Calculated properties

tetragonal Cu5Co3PtNi (P4mm); LDA (VWN); density of states within about 0.2 eV of the Fermi level 1.111 states/eV per atom; spin polarisation near the Fermi level -64.79 %; largest spin moment on one atom 1.621 μB
tetragonal MnGa2 (P4/mmm); SCAN; density of states within about 0.2 eV of the Fermi level 0.347 states/eV per atom; mean Fermi velocity 6.357 10⁵ m/s; spin polarisation near the Fermi level 5.89 %; largest spin moment on one atom 2.260 μB
orthorhombic WMn2B4 (Immm), biaxially strained by +4.5% in the (010) plane, cell otherwise fixed; MS-PBEl; density of states within about 0.2 eV of the Fermi level 0.343 states/eV per atom; spin polarisation near the Fermi level -25.05 %; largest spin moment on one atom 2.243 μB
orthorhombic Ti4Mn3Ru (Pmmm), -1.6% biaxial strain parallel to (001); r2SCAN (remark: doubtful); density of states within about 0.2 eV of the Fermi level 0.691 states/eV per atom; spin polarisation near the Fermi level -68.12 %; largest spin moment on one atom 1.483 μB
trigonal W2Pt3 (P3m1), under 12 GPa pressure; LDA; density of states within about 0.2 eV of the Fermi level 0.778 states/eV per atom
rhombohedral Fe3AlN4 (R3m), +1.2% biaxial strain parallel to (0001); PBEsol; density of states within about 0.2 eV of the Fermi level 0.678 states/eV per atom; largest spin moment on one atom 0.020 μB; energy relative to the unstrained cell 3.168 meV/atom; mean in-plane stress, positive in tension 4.971 GPa
trigonal AuPd2CuSn2 (P3m1), +1% [1-100] uniaxial strain; WC; density of states within about 0.2 eV of the Fermi level 0.327 states/eV per atom
W3Co2Al3 (P-62m), +2.4% biaxial strain in the (11-20) plane; SOGGA; density of states within about 0.2 eV of the Fermi level 0.725 states/eV per atom; energy relative to the unstrained cell 15.49 meV/atom; mean in-plane stress, positive in tension 7.422 GPa
Zr2N2Te (P-3m1); SCAN; density of states within about 0.2 eV of the Fermi level 0.112 states/eV per atom
MnFe2Co (I4/mmm); r2SCAN; density of states within about 0.2 eV of the Fermi level 0.788 states/eV per atom; mean Fermi velocity 3.257 10⁵ m/s; spin polarisation near the Fermi level -47.26 %; largest spin moment on one atom 3.200 μB
tetragonal CaIrAl4Si2 (P4/mmm); HSE12; density of states within about 0.2 eV of the Fermi level 0.127 states/eV per atom
tetragonal Cu2CoAl3 (P4/mmm); LDA (VWN); density of states within about 0.2 eV of the Fermi level 0.438 states/eV per atom; largest spin moment on one atom 0.001 μB
cubic Rb2WBr6 (Fm-3m), at the lattice parameters of Rb2UBr6; PBEsol; density of states within about 0.2 eV of the Fermi level 1.325 states/eV per atom
tetragonal ordered MnCo2Si0.5Ge0.5 (P4/mmm); PBEsol+SOC; density of states within about 0.2 eV of the Fermi level 0.305 states/eV per atom; largest spin moment on one atom 3.043 μB; largest orbital moment on one atom, in size 0.027 μB
trigonal CaLaPd2As2 (P-3m1); BEEF-vdW; density of states within about 0.2 eV of the Fermi level 0.274 states/eV per atom
monoclinic Zr2TiWSi4 (Pm); r2SCAN; density of states within about 0.2 eV of the Fermi level 0.474 states/eV per atom
tetragonal Ba2OsP2 (I4/mmm), under 2 GPa pressure; r2SCAN; density of states within about 0.2 eV of the Fermi level 0.443 states/eV per atom; spin polarisation near the Fermi level -42.29 %; largest spin moment on one atom 0.386 μB
hexagonal BaRh2Sn (P6_3/mmc), biaxially strained by -3% in the (10-10) plane, cell otherwise fixed; r2SCAN+SOC (remark: doubtful); density of states within about 0.2 eV of the Fermi level 0.498 states/eV per atom
orthorhombic CoVO4 (Cmmm), -1% biaxial strain parallel to (100); MS2; density of states within about 0.2 eV of the Fermi level 0.282 states/eV per atom
tetragonal SrPdSn3 (I4mm); OFR2; density of states within about 0.2 eV of the Fermi level 0.340 states/eV per atom
PtAuO2 (P2/m); PBEsol; density of states within about 0.2 eV of the Fermi level 0.402 states/eV per atom
ScCr4C4 (I4/m); WC; density of states within about 0.2 eV of the Fermi level 0.782 states/eV per atom
orthorhombic LaGaAsBi (C222_1), under 2 GPa pressure; HSE06 (remark: doubtful: the k-mesh, or the interpolation on it, may be too coarse); density of states within about 0.2 eV of the Fermi level 0.016 states/eV per atom
monoclinic SrScFe4Ge4 (C2/m); SCAN; density of states within about 0.2 eV of the Fermi level 0.486 states/eV per atom; spin polarisation near the Fermi level 31.32 %; largest spin moment on one atom 2.411 μB